Ti2Pt2Pd (P4/mbm), Zn substituting for Pt, 1 in 12
functional: HSE
N(E) within ~0.4 eV of EF: 0.367 states/eV per atom

Ta3NbW4 (Pmmm), Sc substituting for Ta (site 1 of 2), 8.33% Sc
functional: GGA-PBEsol
N(E) within ~0.4 eV of EF: 0.796 states/eV per atom

tetragonal Cs2RuCl2Br4 (I4/mmm), V_{Cl}⁰, 36-atom supercell
functional: GGA-PBEsol
N(E) within ~0.4 eV of EF: 0.501 states/eV per atom
spin polarization near the Fermi level: -79.18 %
net magnetic moment of the simulation cell (spin only): 7 Bohr magnetons
maximum atom-resolved spin moment: 1.200 Bohr magnetons

trigonal CaMg3Al8 (P3m1), Ga_{Al} (site 4 of 4), substitution level 1/24
functional: DFT-LDA
N(E) within ~0.4 eV of EF: 0.425 states/eV per atom

tetragonal UCoGa5 (P4/mmm)
functional: HSE
N(E) within ~0.4 eV of EF: 0.438 states/eV per atom

TaSnSSe3, Bi substituting for Se (next to 1 Sn and 2 Ta) in a sheet, 16.7% Bi
functional: HISS
N(E) within ~0.4 eV of EF: 0.207 states/eV per atom

Ca5Mg (P-6m2), neutral Mg-on-Ca antisite (site 2 of 3), 24-atom cell
functional: r²SCAN
N(E) within ~0.4 eV of EF: 1.045 states/eV per atom

Co5Al6 (C2/m)
functional: GGA-PBEsol
N(E) within ~0.4 eV of EF: 0.460 states/eV per atom